Calculated properties

Calculations on CH3 adsorbed on Si-terminated IrSi(011) (axes b < a < c) precovered with 19.1 Ir per nm² (1.57 nm² cell) with rev-vdW-DF2 (remark: an adsorbed state may be short-lived) yield a nearest-neighbour C_ads–Ir_surf distance of 2.05 Å and a d(C–H) in the adsorbate of 1.10 Å.
With rev-vdW-DF2, we obtain for CH3CH2CH2CH2* on Ir(100) a nearest-neighbour C_ads–Ir_surf distance of 2.13 Å, a d(C–C) in the adsorbate of 1.52 Å and a d(C–H) in the adsorbate of 1.15 Å.